Computed values

| Compound | System | Functional | Remark | Result |
|---|---|---|---|---|
| partially F-terminated AlN(0001) (three F to every four top Al atoms) | O atom (bonded to C, and to Al of the surface) of intact adsorbed acetic acid, surface coverage 1.00 nm⁻² | r2SCAN ΔSCF on r2SCAN+rVV10 geometries | its lab check passed, but had no case like this; the slab has an unscreened polarization field; the slab's own field lowers the top's lines by roughly 0.55 eV against the substrate's; a bond of the surface opens | O 1s binding energy (referenced to the vacuum level of the adsorbate-free surface, calibrated to one measured line) 540.11 eV |
| amorphous indium gallium zinc oxide with an atomic ratio of In:Ga:Zn = 1:4:1 | O atom (neighbours Ga at 1.83 Å (which has 4 O), Zn at 1.98 Å (5 O), In at 2.12 Å (5 O); 3.23 Å from the defect) at an O vacancy holding one H (charge 0; as H on metal; the missing O was bonded to 1 In, 1 Ga and 1 Zn; nearest metals In at 1.9 Å, Ga at 1.9 Å, Zn at 2.3 Å, Ga at 3.5 Å and Ga at 3.7 Å) | LAK on r2SCAN geometries | not checked against measurements; a learned potential made the glass; it may ionize in a larger cell; this form is never the stable one in HSE06 | ¹⁷O Fermi contact term -62.6 MHz; ¹⁷O hyperfine principal value (smallest in magnitude) -56.1 MHz; ¹⁷O hyperfine principal value (intermediate in magnitude) -56.4 MHz; principal ¹⁷O hyperfine coupling constant of largest magnitude -75.3 MHz |